Within DFT-r2SCAN, the SrCaTi₂O₆ (100) surface (I-42m, #121) (10.8 Å slab) is found to have a surface energy of 1.10 J/m².
An atomically thin sheet of Sb₂SSeTe (R3m, #160) (2-layer slab) was studied in PBE+D3(BJ), where its cleavage energy equals 0.51 J/m².
Within DFT-PBE, the ordered In₀.₅Ga₀.₅As (11-20) surface (P3m1, #156) (4.2 Å slab) is found to have an electron affinity of 3.64 eV.
Within DFT-r2SCAN, the point defect V_Sb (q = 0) in PbSb2O6-type strontium metaantimonate (vs. pure elements, 27 atoms/cell) is found to have a formation energy of 13.31 eV.
Within DFT-PBEsol, the (001) surface of RhSn (P213) (7.7 Å film) is found to have a mean distance to the nearest neighbour of 2.637 Å, a distance between the film's outermost nuclei of 6.075 Å and a shortest distance between two atoms of 2.608 Å.
An atomically thin sheet of ordered Sb₂Se₁.₅Te₁.₅ (C2/m, #12) (1-layer-thick film) was studied in rev-vdW-DF2, where its mean distance to the nearest neighbour equals 2.905 Å, its height between the outermost atoms equals 7.306 Å, its lattice constant a equals 4.160 Å and its lattice constant b equals 7.198 Å.
The (001) surface of ScInN2 (I41/amd) (9.1 Å film) was studied in DFT-PBEsol, where its surface energy equals 1.11 J/m².
Within PBE+D3, the PbSi₂C₃ (100) surface (Imm2, #44) (8.2 Å slab) is found to have a calculated band gap of 0.00 eV.
the titanium monosilicide (100) surface (Cmmm, #65) (3.6 Å slab) was studied in DFT (LDA), where its work function equals 3.98 eV.
Within DFT-r2SCAN, TiBiAlRuO₆ (R3, #146) (remark: doubtful: it includes the strain energy of another functional's geometry) is found to have an energy of mixing from TiBiRu2O6 and TiBiAl2O6 in the R3 structure of -65.14 meV/atom.
the GaAl₂Sb₃ (11-20) surface (P3m1, #156) (8.7 Å slab) was studied in DFT-HSE06, where its ionization potential equals 5.18 eV.
The point defect V_Ti (q = 0) in titanium(IV) oxide (Fd-3m, #227) (supercell of 24 atoms) was studied in r2SCAN+rVV10, where its net spin moment of the cell equals 4 μB and its largest spin moment on one atom equals 0.780 μB.
Within DFT-PBEsol, the point defect Ni_Co in cobalt ditelluride (Pnnm, #58) (1 in every 8 substituted) is found to have a density of states within about 0.4 eV of the Fermi level of 0.716 states/eV per atom.
The (11-20) surface of MgCdZn2S4 (R3m) (7.8 Å film) was studied in DFT-PBEsol, where its surface energy equals 0.45 J/m².
A sheet of AlBN2 was studied in DFT (LDA) (remark: doubtful: the cell and its end members may not have kept one structure), where its energy of mixing from BN and AlN as such sheets equals 277.6 meV/atom.
Within DFT-PBEsol, the point defect Sn_As in ordered In₀.₅Al₀.₅As (P-3m1, #164) (with 5.56% tin) is found to have a density of states within about 0.4 eV of the Fermi level of 0.380 states/eV per atom.
An atomically thin sheet of Sc₂Sb₂SeTe₅ (Cm, #8) (1-layer-thick film) was studied in PBE+D3(BJ), where its calculated smallest direct gap equals 0.305 eV.
Within SevenNet-l3i5+D3(BJ) (machine-learned potential), Bi2Sb2SeTe5 (Cm) is found to have a shear modulus (Hill average) of 15.95 GPa, a Young's modulus (Hill average) of 41.75 GPa and a Poisson's ratio (Hill average) of 0.308.
Within mBJ, the point defect V_Ge (q = 0) in ordered Ge₀.₅Sn₀.₅O₂ (Cmmm, #65) (supercell of 24 atoms) is found to have a net spin moment of the cell of 4 μB and a largest spin moment on one atom of 0.639 μB.
The point defect V_S (q = 0) (next to 3 Cr) in MoCrS₄ (P-6m2, #187) (vs. pure elements, 24 atoms/cell) was studied in r2SCAN+rVV10 (remark: doubtful: the cell isn't fully relaxed), where its formation energy equals 1.85 eV.
ordered Ge₁.₅Si₁.₅N₄ (Cc, #9) was studied in DFT (LDA) (remark: doubtful: it includes the strain energy of another functional's geometry), where its formation energy equals -0.92 eV per atom.
The point defect Hf_Ti (q = 0) in Ti₂HfCN₂ (I4/mmm, #139) (supercell of 30 atoms) was studied in SCAN, where its density of states within about 0.4 eV of the Fermi level equals 0.334 states/eV per atom.
Within WC, the (010) surface of Mg2Hg2ZnTe5 (Cm) (4.5 Å film) is found to have an ionization potential of 5.41 eV.
Within DFT-PBEsol, SiCO₄ (C222₁, #20) is found to have a hole mass (harmonic mean over directions) of 1.955 m_e, a shear modulus (Hill average) of 63.95 GPa, a Young's modulus (Hill average) of 137.5 GPa, a highest zone-centre vibration of the computed cell of 1204 cm⁻¹, an energy of mixing from SiO2 and CO2 in the P41212 structure of 12.40 meV/atom and a Poisson's ratio (Hill average) of 0.075.
Within r2SCAN+rVV10, Mo₃Co₃SnGeSi₂ (Pm, #6) is found to have a volume of 14.4 Å³ per atom.
the bismuth arsenide (11-20) surface (R3m, #160) (16.7 Å slab) was studied in DFT-HSE06, where its calculated smallest direct gap equals 0.691 eV.
Within DFT-r2SCAN, the point defect Sn_Si in C11b tungsten silicide (+2% equibiaxial strain parallel to (001), Sn doping level 5.56%) is found to have a density of states within about 0.4 eV of the Fermi level of 0.104 states/eV per atom.
A thin (110)-oriented layer of germanium(IV) selenide (ca. 7 Å thick, outermost selenium exchanged for sulfur) was studied in DFT-HSE06 (remark: doubtful: this k-mesh is coarse for a metal), where its work function equals 4.99 eV.
zinc-blende aluminium arsenide (F-43m, #216) was studied in PBEsol+D3(BJ), where its calculated band gap equals 1.38 eV. When AlAs (F-43m) is measured, the band gap is 2.17 eV (indirect, approximate).
Within DFT-r2SCAN, WTeMo₂O₁₂ (P4, #75) is found to have a volume of 13.2 Å³ per atom.
W substituting for Ta in Ba2LaTaO6 (R-3) (1 in 4) was studied in DFT-PBEsol (remark: doubtful), where its net spin moment of the cell equals 0.500 μB and its largest spin moment on one atom equals 0.143 μB.
the Y₂ScGaN₄ (010) surface (Cm, #8) (8.1 Å slab) was studied in PW91, where its calculated band gap equals 0.63 eV.